Simulation summary

| formula | symmetry | case | theory | remark | result |
|---|---|---|---|---|---|
| tetragonal ZnRuY₂C | No. 123 | biaxially strained by -2% in the (100) plane | PBEsol | - | density of states within about 0.2 eV of the Fermi energy 0.319 states/eV per atom; strain-induced change in total energy 17.45 meV per atom; mean in-plane normal stress in the tension-positive convention -7.896 GPa |
| tetragonal ScBa₂S₄ | No. 139 | - | BLYP | doubtful: the average over energy may be far from the value at the Fermi level itself, and can even change the other way | density of states within about 0.2 eV of the Fermi energy 1.076 states/eV per atom |
| trigonal Ti₆O | No. 162 | -3.6% (112̄0) biaxial strain, out-of-plane dimension fixed | HSE06 | - | density of states within about 0.2 eV of the Fermi energy 0.421 states/eV per atom; strain-induced change in total energy 47.86 meV per atom; mean in-plane normal stress in the tension-positive convention -15.29 GPa |
| trigonal vanadium hemicarbide | No. 164 | in the unit cell of Ta₂C | PBEsol | - | density of states within about 0.2 eV of the Fermi energy 1.041 states/eV per atom; Fermi-surface average of vF 1.540 10⁵ m/s; elastic constant C11 23.12 GPa; elastic constant C12 -200.6 GPa; elastic constant C13 -130.1 GPa; elastic constant C33 -0.48 GPa |
| hexagonal SnPt₂U | No. 194 | biaxially strained by +2.4% in the (0001) plane | LDA | - | density of states within about 0.2 eV of the Fermi energy 1.545 states/eV per atom; spin polarization ratio near the Fermi energy 33.87 %; maximum local spin moment 0.881 μB; strain-induced change in total energy 10.86 meV per atom; mean in-plane normal stress in the tension-positive convention 3.546 GPa |
| rhombohedral AlFe₃N₄ | No. 160 | biaxially strained by +1.2% in the (0001) plane | PBEsol | - | density of states within about 0.2 eV of the Fermi energy 0.678 states/eV per atom; maximum local spin moment 0.020 μB; strain-induced change in total energy 3.168 meV per atom; mean in-plane normal stress in the tension-positive convention 4.971 GPa |
| monoclinic strontium superoxide | No. 15 | under +2.4% shear between [100] and [010] | r²SCAN | - | density of states within about 0.2 eV of the Fermi energy 1.020 states/eV per atom; strain-induced change in total energy 0.463 meV per atom; shear stress τ 0.524 GPa |
| tetragonal Pd₂FeMn₃ | No. 123 | - | OFR2 | - | density of states within about 0.2 eV of the Fermi energy 0.656 states/eV per atom; spin polarization ratio near the Fermi energy 24.36 %; maximum local spin moment 3.880 μB |